Simulation summary

HSE predicts that a Ge vacancy near the SiO₂/Si₀.₅Ge₀.₅(001) interface (Si₀.₅Ge₀.₅ strained to Si) (depth in Si₀.₅Ge₀.₅ = 6.4 Å relative to interface 1, first-shell neighbours 2×Ge, 2×Si) (remark: one site in one model; a nearby site is lower; a lower state of another sort isn't counted; this method missed its lab check) has a vertical level above valence band of Si0.5Ge0.5 (charge -1 to -2) of 0.70 eV, a relaxation energy after the vertical transition (charge -1 to -2) of 0.20 eV, a vertical level above valence band of Si0.5Ge0.5 (charge -2 to -1) of 0.31 eV, a relaxation energy after the vertical transition (charge -2 to -1) of 0.18 eV and a mass-weighted displacement ΔQ between the charge states (-1/-2) of 4.8 amu^½ Å.